DFT results

We ran DFT (r2SCAN) on LaMg4Zn2 (space group P4_2/mnm) and found that its width of hyperbolic range is 0.00 eV and its mean interband ε2 from 800 to 2500 nm is 56.